Computed values

crystal	space group	system	method	remark	result	observed
Cd1 Pb1 Se2	No. 166	-	PBEsol	without LO-TO splitting	highest optical phonon frequency at Γ 152 cm⁻¹	-
tantalum pentoxide	No. 55	strained +1.2% in shear between [100] and [010]	HSE06@PBE	-	calculated E_g 4.82 eV	unstrained Ta2O5 (phase not stated): band gap = 4.0 eV